| compound | system | theory | remark | IIR per cell (in-plane, x + y) [km/mol] |
|---|---|---|---|---|
| amorphous SiO2 with 4.1 OH per nm² | band of the C-C stretch of CH bonded to two C and Hf (one mode per cell) at the reacting site before the step O-H* + (O)2Hf(C5H5)(NMe2)* → (O)3Hf(C5H5)* + HNMe2 (earlier: HfCp(NMe2)3 binds at O-H and loses NMe2 as HNMe2, then the grafted group loses NMe2 as HNMe2 to another O-H), 1.5 nm² cell | PBEsol | not checked against measurements; one small patch, and a learned potential made the glass; rough, from few k-points | 0.8 |